formula	symmetry	functional	result
Ba$_2$HfS$_4$	I4/mmm	r2SCAN+rVV10, averaged at 300 K	average hole effective mass 1.02 m_0
HfSn$_2$S$_6$	P$\bar{3}$1m	r2SCAN+rVV10, averaged at 300 K	average hole effective mass 0.89 m_0
Cs$_2$CdVBr$_6$	Fm$\bar{3}$m	r2SCAN+U+rVV10, averaged at 300 K	average hole effective mass 4.41 m_0
In2TeSe2	R3m	r2SCAN+rVV10, averaged at 300 K	average hole effective mass 1.006 m_0
NbSeBr	R3m	r2SCAN+D4, averaged at 300 K	average hole effective mass 6.50 m_0
InS	C2/m	r2SCAN+rVV10, averaged at 300 K	average hole effective mass 0.41 m_0
Zn$_3$BeS$_4$	Pm	r2SCAN, averaged at 300 K	average hole effective mass 0.89 m_0
AgCuGa$_2$Se$_4$	I$\bar{4}$	r2SCAN, averaged at 300 K	average hole effective mass 0.70 m_0
Mg$_3$ScO$_3$N	P4/nmm	a calculation of effective masses (r2SCAN on HSE06's structure, without spin-orbit coupling)	average hole effective mass 0.44 m_0; electron density-of-states effective mass 0.56 m_0; m*$_e$ along the lightest axis 0.17 m_0; vertical energy gap from the conduction band edge to the next band up 1.13 eV; density of states effective mass of holes m$_{dh}$ 1.28 m_0; minimum eigenvalue of the hole effective-mass tensor 0.29 m_0
MgZnSn2O6	R3	a calculation of effective masses (r2SCAN on HSE06's structure, without spin-orbit coupling)	average hole effective mass 3.24 m_0; electron density-of-states effective mass 0.27 m_0; m*$_e$ along the lightest axis 0.27 m_0; largest principal value of the conduction-band effective mass tensor 0.29 m_0; vertical energy gap from the conduction band edge to the next band up 3.78 eV; density of states effective mass of holes m$_{dh}$ 5.40 m_0
NaP (sodium monophosphide)	P2$_1$2$_1$2$_1$	r2SCAN, averaged at 300 K	average hole effective mass 0.87 m_0
InGa$_{11}$B$_4$O$_{24}$	Pm	r2SCAN, averaged at 300 K	average hole effective mass 4.52 m_0
Os$_2$HfSn	Fm$\bar{3}$m	PBE, averaged at 300 K	average hole effective mass 0.131 m_0
Li5SbO5	C2/m	a calculation of effective masses (r2SCAN on HSE06's structure, without spin-orbit coupling)	average hole effective mass 2.07 m_0; electron density-of-states effective mass 0.56 m_0; m*$_e$ along the lightest axis 0.50 m_0; largest principal value of the conduction-band effective mass tensor 0.71 m_0; vertical energy gap from the conduction band edge to the next band up 2.18 eV; density of states effective mass of holes m$_{dh}$ 4.64 m_0
YSnSbO$_6$	Pna2$_1$	a calculation of effective masses (r2SCAN on HSE06's structure, without spin-orbit coupling)	average hole effective mass 8.87 m_0; electron density-of-states effective mass 0.38 m_0; m*$_e$ along the lightest axis 0.33 m_0; largest principal value of the conduction-band effective mass tensor 0.46 m_0; vertical energy gap from the conduction band edge to the next band up 1.57 eV; density of states effective mass of holes m$_{dh}$ 17.83 m_0
SiTeSe	I2$_1$2$_1$2$_1$	r2SCAN+rVV10, averaged at 300 K	average hole effective mass 1.00 m_0
AgCrSe2	R3m	r2SCAN, averaged at 300 K	average hole effective mass 0.99 m_0
HgSn(BO$_3$)$_2$	R$\bar{3}$	r2SCAN, averaged at 300 K	average hole effective mass 1.92 m_0
rhombohedral bismuth(III) iodide	R$\bar{3}$	r2SCAN+rVV10, averaged at 300 K	average hole effective mass 1.94 m_0
CaZn$_2$AsP	P3m1	r2SCAN, averaged at 300 K	average hole effective mass 0.34 m_0
Ba$_4$Hf$_3$PoO$_{12}$	I4/m	r2SCAN, averaged at 300 K	average hole effective mass 0.68 m_0
InGeTe$_3$	R$\bar{3}$	a calculation of effective masses (r2SCAN on HSE06's structure, without spin-orbit coupling)	average hole effective mass 0.778 m_0; electron density-of-states effective mass 0.15 m_0; m*$_e$ along the lightest axis 0.11 m_0; largest principal value of the conduction-band effective mass tensor 0.325 m_0; vertical energy gap from the conduction band edge to the next band up 0.51 eV; density of states effective mass of holes m$_{dh}$ 4.082 m_0
Sc$_4$N$_2$S$_3$	C2/m	r2SCAN+rVV10, averaged at 300 K	average hole effective mass 0.71 m_0
InSbBr$_6$	C2	r2SCAN, averaged at 300 K	average hole effective mass 1.89 m_0
Ga3AsP2	Imm2	r2SCAN, averaged at 300 K	average hole effective mass 0.389 m_0
LuSeBr	Pmmn	a calculation of effective masses (r2SCAN on HSE06+D3's structure, without spin-orbit coupling)	average hole effective mass 0.68 m_0; electron density-of-states effective mass 1.01 m_0; m*$_e$ along the lightest axis 0.44 m_0; largest principal value of the conduction-band effective mass tensor 1.12 m_0; vertical energy gap from the conduction band edge to the next band up 0.95 eV; density of states effective mass of holes m$_{dh}$ 1.74 m_0
W2Se3S	P-6m2	r2SCAN+D4, averaged at 300 K	average hole effective mass 0.74 m_0
Ca$_3$BN$_3$	P4/mmm	a calculation of effective masses (r2SCAN on HSE06's structure, without spin-orbit coupling)	average hole effective mass 0.82 m_0; electron density-of-states effective mass 0.42 m_0; m*$_e$ along the lightest axis 0.32 m_0; largest principal value of the conduction-band effective mass tensor 0.50 m_0; vertical energy gap from the conduction band edge to the next band up 0.84 eV; density of states effective mass of holes m$_{dh}$ 2.92 m_0
Zn$_3$Te$_2$I$_2$	P$\bar{4}$m2	r2SCAN+D4, averaged at 300 K	average hole effective mass 0.82 m_0
In$_2$ONCl	R$\bar{3}$m	r2SCAN+rVV10, averaged at 300 K	average hole effective mass 2.17 m_0
Zr2Se3S3	Pm	a calculation of effective masses (r2SCAN on HSE06+D3's structure, without spin-orbit coupling)	average hole effective mass 0.47 m_0; minimum eigenvalue of the hole effective-mass tensor 0.18 m_0; effective hole mass m$_h$* along the direction of largest mass 2.68 m_0; density of states effective mass of holes m$_{dh}$ 0.97 m_0; vertical energy spacing from the valence band edge to the next band below 0.41 eV; smallest energy separation to the next band among states near the valence band maximum 0.33 eV
Ge$_4$Te$_3$Se	R3m	r2SCAN+rVV10, averaged at 300 K	average hole effective mass 0.20 m_0